DFT results

* (11-20) CdAl4As4Se surface (#160), d_slab = 8.1 Å: N12-SX computed VBM–CBM gap 2.01 eV
* monoclinic Nb6C5 (C2/m), Na substituting for Nb (site 1 of 2), 1 in 18: HSE density of states N(E) averaged over approximately EF ± 0.4 eV 0.233 states/eV per atom
* Y4ScAs5 (#87): BLYP density of states N(E) averaged over approximately EF ± 0.2 eV 0.110 states/eV per atom
* (10-10) Hf3RhPd2Al3 surface (#189), d_slab = 18.6 Å: r²SCAN density of states N(E) averaged over approximately EF ± 0.2 eV 0.582 states/eV per atom